First-principles data

DD-PBE0 on HSE06 geometries gives Mg on Si's site in α-quartz SiO2 (P3221) (charge -1, spin 1/2, about C1 symmetry, nucleus: Si with 4 O at 1.60 to 1.65 Å, 1.65 Å from the atom with the most spin) (remark: HSE06, which gave the structure, may spread the hole too far; the isotropic part lacks core polarization) an isotropic hyperfine constant a(²⁹Si) of 40.1 MHz and an anisotropic HF interaction constant b for ²⁹Si (defined by A∥ = a + 2b) of -1.01 MHz.

HSE gives Sb on Si's site next to a vacancy of Si in diamond cubic Si (Fd-3m) (charge 0, spin 1/2, about Cs symmetry, nucleus: Si with 4 Si at 2.35 to 2.36 Å, 3.83 Å from the atom with the most spin, mean of 2 alike) (remark: the ground state is unsure; the isotropic part lacks core polarization) an isotropic hyperfine constant a(²⁹Si) of -26.1 MHz and an anisotropic HF interaction constant b for ²⁹Si (defined by A∥ = a + 2b) of -4.61 MHz.

PBEsol on HSE06 geometries predicts that a boron-on-silicon substitution neighboring a phosphorus-on-silicon substitution in β-Si3N4 (charge -1, spin 1/2, about C1 symmetry, nucleus: Si with 4 N at 1.73 to 1.74 Å, 4.89 Å from the atom with the most spin) (remark: this charge is never the stable one; the isotropic part lacks core polarization) has an isotropic hyperfine constant a(²⁹Si) of -39.6 MHz and an anisotropic HF interaction constant b for ²⁹Si (defined by A∥ = a + 2b) of -1.86 MHz.

r2SCAN on HSE06 geometries gives Si on C's site next to a vacancy of C in 4H-SiC (P63mc) (4H polytype, charge -1, spin 1/2, on the quasi-cubic site of C and the quasi-cubic site of C, about C1 symmetry, nucleus: Si with 4 Si at 2.17 to 2.22 Å, part of the defect, 3.35 Å from the atom with the most spin) (remark: the isotropic part lacks core polarization) an isotropic hyperfine constant a(²⁹Si) of 2.08 MHz and an anisotropic HF interaction constant b for ²⁹Si (defined by A∥ = a + 2b) of 0.46 MHz.

r2SCAN on HSE06 geometries predicts that Si on Zr's site in monoclinic ZrO2 (P21/c) (charge -1, spin 1/2, about C1 symmetry, nucleus: Si with 3 O at 1.66 to 1.69 Å, part of the defect and with the most spin) (remark: the isotropic part lacks core polarization) has an isotropic hyperfine constant a(²⁹Si) of -1626 MHz and an anisotropic HF interaction constant b for ²⁹Si (defined by A∥ = a + 2b) of -59.4 MHz.